Calculated properties

1. tetragonal Pt2NiGa (space group P4/mmm, No. 123): r2SCAN lattice constant a 3.895 Å, lattice constant c 3.625 Å, density 15.66 g/cm³, mean distance to the nearest neighbour 2.661 Å, shortest distance from Ni to its first shell of neighbours 2.661 Å, longest distance from Ni to its first shell of neighbours 2.754 Å
2. B20 PtAl (space group P213), +3.6% uniaxial strain along [111]: r2SCAN (remark: without LO-TO splitting) top optical phonon 338 cm-1
3. NbNi6Ga (space group P4/mmm): MACE-MPA-0 (machine-learned potential) shear modulus (Hill average) 95.83 GPa, Young's modulus (Hill average) 247.4 GPa, elastic constant C11 293.9 GPa, elastic constant C12 151.7 GPa, elastic constant C13 152.3 GPa, elastic constant C33 274.4 GPa
4. tetragonal Ga2SnS (space group I-42d, No. 122): TM energy of formation -0.20 eV/atom
5. tetragonal YSc2InN4 (space group P4mm, No. 99), +1.5% biaxial strain in the (001) plane: PBE0 calculated band gap 2.20 eV
6. trigonal CaAl2C2 (space group P-3m1, No. 164): LDA (remark: without LO-TO splitting) top optical phonon 609 cm-1
7. LiHf4InC2 (space group P-6m2): PBEsol phonon-limited resistivity at 300 K 27.6 μΩ cm
8. tetragonal Nb2VC3 (space group P4/mmm, No. 123): HISS calculated band gap 0.00 eV
9. rhombohedral In2Al5Sb4As3 (space group R3m, No. 160), at 3 GPa: HSE06 change in volume -4.522 %
10. rhombohedral CaCu (space group R-3m, No. 166): MS1 density of states within about 0.2 eV of the Fermi level 0.556 states/eV per atom
11. monoclinic W2SeS2Te (space group Cm, No. 8), +1% uniaxial strain along [001]: rVV10 energy relative to the unstrained cell 1.100 meV/atom, uniaxial stress, positive in tension 1.637 GPa
12. rhombohedral MgCdZn2S4 (space group R3m, No. 160), -3.6% uniaxial strain along [11-20]: HSE06 calculated band gap 2.66 eV
13. rhombohedral SrCa3Pt6Cu2 (space group R3m, No. 160): r2SCAN density 11.34 g/cm³, mean distance to the nearest neighbour 2.766 Å, lattice constant a 5.507 Å, lattice constant c 25.19 Å, mean distance from Ca to its 16 nearest neighbours 3.189 Å, mean distance from Sr to its 16 nearest neighbours 3.208 Å
14. hexagonal NdHI2 (space group P63/mmc, No. 194): r²SCAN+D3(BJ) volume 28.3 Å³/atom
15. tetragonal LiHg2AlSe4 (space group I-4, No. 82), +3% biaxial strain in the (110) plane: rSCAN calculated smallest direct gap 1.129 eV
16. rhombohedral palladium monogermanide (space group R-3m, No. 166): PET-OMAD-S (machine-learned potential) energy of formation -0.32 eV/atom
17. rhombohedral SnSi4Ge5 (space group R3m, No. 160): LDA energy of formation 0.06 eV/atom
18. tetragonal SrCaRu2SiGe (space group P4mm, No. 99): PBEsol density of states within about 0.4 eV of the Fermi level 0.448 states/eV per atom, highest zone-centre vibration of the computed cell 371.6 cm⁻¹, energy of mixing from SrCaRu2Ge2 and SrCaRu2Si2 in the P4mm structure -4.366 meV/atom
19. orthorhombic calcium disulfide (space group Cmcm, No. 63): r2SCAN mean electron mass 0.40 m_e
20. In2PBi (space group R3m): N12 volume 31.4 Å³/atom
21. tetragonal Ta2W2Mo (space group I4mm, No. 107), +1% uniaxial strain along [100]: HSE06 volume 16.6 Å³/atom
22. tetragonal Sr4Ir4CdInSi2 (space group I4mm, No. 107): optB88-vdW density of states within about 0.4 eV of the Fermi level 0.415 states/eV per atom
23. trigonal LiIrTe2 (space group P-3m1, No. 164), +6.75% shear strain between [11-20] and [1-100]: r²SCAN+SOC energy relative to the unstrained cell 16.56 meV/atom, shear stress 3.541 GPa
24. orthorhombic NaAgTe (space group Cmme, No. 67): PBEsol+D3(BJ) (remark: doubtful: it relaxed to a cell whose proportions differ from the given one's by over 8%) mean electron mass 0.35 m_e
25. hexagonal LaInS2 (space group P63/mmc, No. 194): MACE-MPA-0 (machine-learned potential) energy of formation -1.43 eV/atom
26. Pd3Cu2Ge (space group Cmmm): PBEsol volume 13.4 Å³/atom
27. NbV2Si6 (space group C222): r2SCAN (remark: without LO-TO splitting) top optical phonon 436 cm-1
28. Mg2HgP2 (space group P3m1): PET-OMAD-S (machine-learned potential) (remark: without LO-TO splitting) top optical phonon 302 cm-1
29. CsKPdC2 (space group P3m1): EV93 mean electron mass 0.58 m_e
30. alpha-magnesium sesquicarbide, -2.4% biaxial strain in the (001) plane: r2SCAN (remark: without LO-TO splitting) top optical phonon 1783 cm-1
31. Zr2TiZn (space group P4/mmm): r2SCAN (remark: doubtful: it relaxed to a cell whose proportions differ from the given one's by over 8%) density of states within about 0.2 eV of the Fermi level 1.114 states/eV per atom, mean Fermi velocity 2.759 10⁵ m/s
32. tetragonal La3Zn2 (space group I4/mmm, No. 139): PBEsol density of states within about 0.4 eV of the Fermi level 1.023 states/eV per atom